According to r²SCAN+rVV10, the (100) Cu1 Pd1 Te4 surface (P2/m, no. 10) has a surface energy σ of 0.42 J m⁻².
At the DFT (r2SCAN) level, a (2-1-16) slab of ZnTiF6 (zinc fluorotitanate) (R-3, no. 148) shows a surface energy σ of 0.48 J m⁻².
According to an independent-particle absorption spectrum (r²SCAN+rVV10, shifted to HSE06's gap), Al1 Bi1 Te1 (Pnma, no. 62) (gap: HSE06, wavelength: 589, thickness: 500) has a theoretical energy of the absorption threshold above the fundamental gap of 0.13 eV, a refractive index at 589 nm of 4.26 and a Δn(589 nm) of 0.656.
According to hybrid DFT (HSE06), Fe2 Ga2 S5 (P-3m1, no. 164) has a theoretical E_gap of 1.86 eV.